Simulation summary

crystal	case	method	remark	result
an intermediate of the gas-phase ligand exchange Ni(CH2CHCH2)2 + BH3 → NiH(CH2CHCH2) + BH2CH2CHCH2	singlet, with both the old and the new bonds	ωB97X-D3(BJ)	-	r(B–C) for the bond made in the reaction 1.63 angstrom; B-C Mayer bond order (bond formed by the reaction) 1.00
intermediate in the gas-phase exchange of ligands between Al(C₂H₅)₃ and BH₃ to give AlH(C₂H₅)₂ and BH₂CH₂CH₃	spin multiplicity 1, containing both the breaking and the forming bonds	ωB97X-D3(BJ)	-	r(B–C) for the bond made in the reaction 1.69 angstrom; B-C Mayer bond order (bond formed by the reaction) 0.77
gaseous BMe(NEtMe)⁻	singlet, anion of: (ethylmethylamido)(methyl)boron	ωB97X-D3(BJ)	more diffuse functions might bind the anion more; the ion is at best metastable	distance from central B to ligand C 1.619 angstrom; B–N distance 1.440 angstrom; C–B–N valence angle 113 °
gaseous BMe2(NHtBu)	-	PBE0-D3(BJ)	-	B-C bond length (central atom to ligand) 1.580 angstrom; B-N bond length (central atom to ligand) 1.401 angstrom; q(B) of the central atom, IAO 0.33 e; net Bader charge on the B center 2.06 e
gaseous BMe3(NCMe)⁻	doublet, anion of: (acetonitrile)trimethylboron	ωB97X-D3(BJ)	-	distance from central B to ligand C 1.642 angstrom; B–N distance 1.586 angstrom; C–B–C angle 111 °; smallest angle subtended at boron by its carbon and nitrogen neighbours 107 °; ∠(C–B–N)_max 110 °
gas-phase silylation TS for B(CH₃)₃ + SiH₄ → CH₃B(CH₃)SiH₃ + CH₄	singlet reaction channel	ωB97X-D3(BJ)	-	breaking boron–carbon bond distance 1.80 angstrom; Mayer bond index of the breaking B···C bond 0.71; breaking hydrogen–silicon bond distance 1.93 angstrom; Mayer bond index of the breaking H···Si bond 0.27; length of the developing boron–silicon bond 2.09 angstrom; Mayer bond order (MBO) of the B–Si bond being formed 0.70
GaH(CH₃)₂···BH₂CH₃ product complex formed by gas-phase ligand exchange between Ga(CH₃)₃ and BH₃	spin singlet	ωB97X-D3(BJ)	-	r(B–C) for the bond made in the reaction 1.60 angstrom; B-C Mayer bond order (bond formed by the reaction) 1.17
gaseous BMe2(StBu)	name: (tert-butanethiolato)dimethylborane	ωB97X-D3(BJ)	-	distance from central B to ligand C 1.581 angstrom; B–S distance 1.787 angstrom; C–B–C angle 119 °; smallest angle subtended at boron by its carbon and sulfur neighbours 113 °; ∠(C–B–S)_max 128 °
gaseous [BMeCl2]2	-	PBE0-D3(BJ)	-	B-C bond length (central atom to ligand) 1.548 angstrom; B-Cl bond length (central atom to ligand) 1.749 angstrom; q(B) of the central atom, IAO 0.24 e; net Bader charge on the B center 2.04 e; internuclear distance between the central atoms 3.753 angstrom
gaseous BMe(OH)2	-	PBE0-D3(BJ)	-	B-C bond length (central atom to ligand) 1.570 angstrom; minimum B-O distance from the central atom to a ligand 1.362 angstrom; longest B–O coordination distance at the B center 1.373 angstrom; q(B) of the central atom, IAO 0.61 e; net Bader charge on the B center 2.25 e
gaseous BMe2(NHEt)	-	PBE0-D3(BJ)	-	B-C bond length (central atom to ligand) 1.577 angstrom; B-N bond length (central atom to ligand) 1.399 angstrom; q(B) of the central atom, IAO 0.34 e; net Bader charge on the B center 2.06 e
metathesis reaction BCl₃ + Al(CH₃)₃ → BCl₂CH₃ + Al(CH₃)₂Cl in the gas phase	-	ωB97X-D3(BJ)	-	r(B–C) for the bond formed in the first product 1.56 angstrom; Mayer bond index for the B-C bond formed in the first product 1.21; Hirshfeld charge of B in the first product 0.18 e; length of the new aluminum–chlorine bond in the second reaction product 2.11 angstrom; Mayer bond order (MBO) of the newly formed Al–Cl bond in the second product 1.14; Hirshfeld charge on Al in the second product 0.58 e